First-principles data

tetragonal Ir5GaAl4 [P4/mmm], +1.5% shear deformation between [110] and [001] by DFT-r2SCAN => density of states within about 0.2 eV of the Fermi level 0.272 states/eV per atom, energy relative to the unstrained cell 1.226 meV/atom, shear stress 1.938 GPa
cubic USb (uranium antimonide) [Fm-3m] by DFT-r2SCAN (remark: doubtful) => shear modulus (Hill average) 30.02 GPa, Young's modulus (Hill average) 76.36 GPa, elastic constant C11 156.8 GPa, elastic constant C12 5.28 GPa, elastic constant C44 14.29 GPa, Poisson's ratio (Hill average) 0.272
monoclinic GeMoSe3Te [Pm], in the SnMoSe3Te lattice by DFT-r2SCAN => density of states within about 0.2 eV of the Fermi level 0.392 states/eV per atom
orthorhombic W4Ru2CoCu [Amm2], -2% uniaxial deformation along [001] by DFT-r2SCAN (remark: doubtful) => energy relative to the unstrained cell 5.952 meV/atom
Co2CrGaO6 [R3], +1.6% biaxial strain in the (0001) plane by DFT-HSE06 => theoretical band gap 2.84 eV
monoclinic C6H9NO4S [P2_1/c], under 2 GPa by HSE06+D3 => theoretical band gap 4.78 eV
Si5Se6 [C2/m] by OFR2 => density of states within about 0.4 eV of the Fermi level 0.349 states/eV per atom
cubic WNi7 [Fm-3m], +1.6% uniaxial deformation along [111] by DFT-PBEsol => density of states within about 0.2 eV of the Fermi level 1.149 states/eV per atom, energy relative to the unstrained cell 3.184 meV/atom, uniaxial stress, positive in tension 5.703 GPa